Computed values

1. Zn4S3Se in P3m1, +0.5% biaxial strain in the (11-20) plane: DFT-PBEsol lowest optical phonon at the zone centre (negative if imaginary) 45.60 cm⁻¹, mean electronic relative permittivity 6.356, long-wavelength refractive index (mean over directions) 2.521
2. CuAu-ordered Ga$_{0.5}$Al$_{0.5}$As: DFT-PBEsol energy relative to the R3m order 0.805 meV/atom
3. Li2ZrTeO6 in R3: DFT-PBE (remark: doubtful: it includes the strain energy of another functional's geometry) formation energy -2.0 eV per atom
4. Ru$_{3}$Co in R-3m: DFT-PBE (remark: doubtful) volume 13 Å³ per atom